Calculated properties

Within transition-state theory on r2SCAN+rVV10, the reaction Si2H6(g) → Si2H5* + H* (dissociative adsorption) at the two atoms of one dimer (bare Si and bare Si) on clean 2×1-reconstructed Si(001) surface with one Ge impurity just beneath the reaction site (A = 2.36 nm² per surface cell) (remark: this method missed its lab check on barriers) is found to have a common logarithm of the barrier-crossing frequency per free site, in s⁻¹, from the gas at 1 Torr and 400 °C of 4.2, a common logarithm of the barrier-crossing frequency per free site, in s⁻¹, from the gas at 1 Torr and 600 °C of 3.5, a common logarithm of the barrier-crossing frequency per free site, in s⁻¹, from the gas at 1 Torr and 800 °C of 3.1, a common logarithm of the barrier-crossing frequency per free site, in s⁻¹, from the gas at 1 Torr and 1000 °C of 2.9, a log10 of the surface reaction rate constant in s⁻¹, starting from the adsorbed state, at 400 °C of 10.5 and a log10 of the surface reaction rate constant in s⁻¹, starting from the adsorbed state, at 600 °C of 10.7. GaEt3 adsorbed on bare monoclinic ZrO2(-111) (coverage 0.75 per nm², intact) was studied in r2SCAN+rVV10, where its net Bader charge of the adsorbate equals -0.04 e and its vacuum level shift ΔE_vac due to adsorption equals 0.01 eV. Within ωB97M-V//ωB97X-D3(BJ), the gas-phase fragmentation of CF2CFCF2⁺ to F⁺ and neutral CF2CFCF (parent molecule: pentafluoroallyl radical) (remark: not checked against measurements) is found to have a fragmentation energy at 0 K of 14.01 eV. BH3⁺ formation from an isolated B2H6 molecule (e⁻ + B2H6 → BH3 + BH3⁺ + 2e⁻) was studied in ωB97M-V//ωB97X-D3(BJ) (remark: not checked against measurements), where its thermochemical threshold at 0 K equals 13.49 eV. A Zn atom (bonded to 4 O and 1 H; to 5 O without the defect; 1.92 Å from the defect) at an O vacancy holding one H (charge -1; as H on metal; the missing O was bonded to 1 In and 2 Ga; nearest metals In at 1.6 Å, Ga at 1.7 Å, Ga at 2.0 Å, Zn at 3.4 Å and In at 3.8 Å) in amorphous In-Ga-Zn-O (In:Ga:Zn = 1:2:1) was studied in r²SCAN (remark: such values missed their lab check; a learned potential made the glass; metals trap two of the electrons, and in HSE06 such forms are almost never as stable as charge +1), where its ⁶⁷Zn quadrupolar coupling constant C_Q equals 29.5 MHz and its quadrupolar asymmetry equals 0.59. Within r²SCAN, carbon (Fd-3m, no. 227) ([111] tensile test at a constant confining pressure of 4 GPa, other stresses relaxed, stress and strain measured from the hydrostatically compressed state) is found to have a true tensile stress at 1% strain of 12.2 GPa, a true tensile stress at 2.5% strain of 29.1 GPa, a true tensile stress at 5% strain of 53.0 GPa, a true tensile stress at 7.5% strain of 71.6 GPa, a true tensile stress at 10% strain of 84.5 GPa and a true tensile stress at 12.5% strain of 90.4 GPa. Al-terminated L12 Al3Zr(100) with a flat, clean surface (primitive surface cell) was studied in r2SCAN + Boltzmann transport (remark: this method missed its lab check on pure metals), where its surface diffuseness 1 − p (0 = fully specular) equals 0.178, its Δρ·d per surface, thick-film limit equals 3.28 μΩ cm nm, its unrelaxed 1 − p, with p the Fuchs specularity parameter (0 for specular reflection) equals 0.184 and its dρ/d(1/t) per surface in the thick-film limit for specularity parameter p = 0 equals 18.48 μΩ cm nm. the gas-phase reaction BMe2(nBu) → BHMe2 + C4H8 (C4H8: 1-butene) was studied in ωB97M(2)//PBE0-D3(BJ) (remark: the same calculation in ωB97M-V missed its lab check), where its one-step activation enthalpy at 298 K equals 133.6 kJ mol⁻¹.